## FeB-type hafnium monosilicide(100) (space group Pnma), film thickness 10.2 Å
DFT (LDA) results
density of states within about 0.2 eV of the Fermi energy: 0.492 states/eV per atom

## zirconium nickel silicide (ZrNiSi₂) (space group Pmn2₁), (100) surface plane, film thickness 5.8 Å
DFT-PBE results
density of states within about 0.2 eV of the Fermi energy: 0.645 states/eV per atom

## FeNi2 (space group I4/mmm)
DFT-PBE results
density of states within about 0.2 eV of the Fermi energy: 0.814 states/eV per atom
average Fermi velocity: 3.706 10⁵ m/s
spin polarization near the Fermi level: -57.23 %
maximum atom-resolved spin moment: 2.661 μB

## C54-titanium disilicide(001), film thickness 4.3 Å
DFT (LDA) results
density of states within about 0.2 eV of the Fermi energy: 0.757 states/eV per atom

## Nb2AsP (space group Imm2), (010) surface, 6.8 Å film
PW91 results
density of states within about 0.2 eV of the Fermi energy: 0.580 states/eV per atom

## Ti₂AgIn intermetallic (space group P4mm), (110) surface plane, film thickness 9.3 Å
RPBE results
density of states within about 0.2 eV of the Fermi energy: 1.192 states/eV per atom

## Ti₂SiGe(010) (space group C2/m), film thickness 5.4 Å
revPBE results
density of states within about 0.2 eV of the Fermi energy: 0.833 states/eV per atom

## terbium lanthanum telluride (TbLaTe₆) (space group Amm2)
PBE+D3(BJ) results
remark: not the ground state
density of states within about 0.2 eV of the Fermi energy: 0.643 states/eV per atom
spin polarization near the Fermi level: -59.96 %
maximum atom-resolved spin moment: 5.855 μB